{"compound": "amorphous multicomponent oxide with In, Ga and Zn cations in a mole ratio of 3:2:1", "system": "O atom (bonded to 1 In, 2 Ga and 1 Zn; 3.51 Å from the defect) at interstitial H (charge -1; as H on metal; nearest metals In at 1.8 Å, Ga at 2.5 Å, Zn at 2.7 Å, In at 3.0 Å and Ga at 3.1 Å)", "method": "HSE06 on r2SCAN geometries", "remark": "such values missed their lab check; a learned potential made the glass; usually not the lowest form at this charge", "NQCC C_Q for ¹⁷O [MHz]": -2.82}